TiN(100) (bare) versus OH-terminated a-HfO<sub>2</sub> at 6.7 per nm², initial uptake of tetrakis(dimethylamido)hafnium after the inhibitor bis(dimethylamino)dimethylsilane (100 Pa; a layer with a one-molecule gap in each cell wherever it stays), p<sub>precursor</sub> = 10 Pa by transition-state theory on r2SCAN+rVV10 (no better than guessing on published processes) (remark: this method missed its lab check on sticking probabilities; first steps on ideal surfaces, not a film's selectivity; one patch of a glass that a learned potential made; this approach missed its lab check on selectivity; uptake on HfO2 may be too high; uptake on TiN(100) may be too high) => log10 of the uptake rate on TiN(100) over that on HfO2 (150 °C) 0.0, log10 of the uptake rate on TiN(100) over that on HfO2 (250 °C) 0.0, log10 of the uptake rate on TiN(100) over that on HfO2 (350 °C) 0.0